First-principles data

| crystal | system | method | Co-N distance (bond that the reaction breaks) [Å] | Co-N Mayer bond order (bond that the reaction breaks) | Zn-C distance (bond that the reaction breaks) [Å] | Zn-C Mayer bond order (bond that the reaction breaks) | Co-C distance (bond that the reaction forms) [Å] | Co-C Mayer bond order (bond that the reaction forms) |
|---|---|---|---|---|---|---|---|---|
| product complex of the gas-phase ligand exchange Co(Me-amd)2 + Zn(C2H5)2 → Co(Me-amd)(C2H5) + Zn(Me-amd)(C2H5) | quartet; Me-amd: N,N'-dimethylacetamidinate | ωB97X-D3(BJ) | 2.05 | 0.38 | 4.66 | 0.00 | 2.00 | 1.02 |